DFT results

[r2SCAN] CeIr2Be2(112) [I4/mmm]: work function = 3.8 eV
[HSE06] NbS2Br2 [P-1]: theoretical least direct gap = 2.47 eV
[r2SCAN+rVV10] AcAlN2 [Cmce]: formation energy = -1.5 eV per atom
[PBEsol] YNi2P2 [P4/nmm]: formation energy = -1.1 eV per atom
[r2SCAN+rVV10] K2PdAs2 [Cmcm]: theoretical band gap = 0.8 eV
[r2SCAN] RaPdP [P213]: net magnetic moment = 0.0 μB per atom
[r2SCAN] crystal of Ga2O3 with calcium doping of 10^16 per cm³, thermally annealed at 750 °C following 750 °C growth at anion share 1 under hydrogen at 10^0 bar (remark: hydrogen from H2 or its compound with the anion, whichever gives it the lower chemical potential): acceptor level = 0.385 eV
[r2SCAN+rVV10] LaOI [P4/nmm]: formation energy = -3.1 eV per atom